Simulation summary

Task: estimate the PBE result for HfTi3Si4 (Pmmm, No. 47) (biaxial ε_∥ = -0.5%, (001) plane).
Answer: length of lattice vector a 3.691 angstrom, lattice parameter b 4.307 angstrom, unit-cell edge length c 7.685 angstrom, crystal density 5.905 g/cm^3, mean NN distance 2.645 angstrom and shortest Hf–X distance (X in the first shell) 2.715 angstrom

Task: estimate the GFN1-xTB (tight binding) result for GeSi5N8 (Pm, No. 6) (biaxial ε_∥ = -3%, (001) plane).
Answer: cell volume per atom 11.2 Å³ per atom

Task: estimate the PET-OMat-S (machine-learned potential) result for W2Mo (I4/mmm).
Answer: formation energy per atom -0.01 eV atom⁻¹

Q: What does r²SCAN give for Pb2Ti2N3F3 (Pmmm, No. 47) (remark: doubtful: the gap is so narrow that the bands may be inverted)?
A: The conduction-band effective mass is 0.24 mₑ.

Q: What does r²SCAN give for Rb3VF8 (P63mc, No. 186)?
A: The largest local magnetic moment (spin contribution) is 0.000 μ_B.

Q: What does r²SCAN give for Co2NiSi6 (I4/mmm, No. 139) (biaxial ε_∥ = +1.2%, (001) plane)?
A: The calculated band-gap energy is 0.00 eV.

Q: What does PBE give for ZrPtS2Se2 (C2/m, No. 12) (remark: doubtful: it includes the strain energy of another functional's geometry)?
A: The formation energy per atom is -0.84 eV atom⁻¹.

Q: What does r²SCAN+D3(BJ) give for Na2Ga2Se3Te (P3m1, No. 156) (at the lattice parameters of In2Ga2Se3Te)?
A: The mean NN distance is 2.656 angstrom and the ⟨d_NN⟩ (Na site, 4-fold coordination) is 2.906 angstrom.

Task: estimate the MS2 result for Zn4TeSeS2 (Cm, No. 8).
Answer: harmonic average of the effective mass of holes over crystal directions 0.344 mₑ

Task: estimate the SevenNet-l3i5 (machine-learned potential) result for Ru2NiAl (Fm-3m) (remark: without LO-TO splitting).
Answer: highest optical phonon frequency at Γ 274 cm^-1

Q: What does CHGNet 0.3.0+D3(BJ) (machine-learned potential) give for Rb4TiPtBr12 (P-3m1, No. 164) (biaxial ε_∥ = -1.6%, (0001) plane)?
A: The strain energy is 1.517 meV atom⁻¹ and the average in-plane stress (tensile positive) is -0.550 GPa.

Q: What does optB86b-vdW give for K2CaNI (P4/mmm, No. 123)?
A: The formation energy per atom is -0.72 eV atom⁻¹.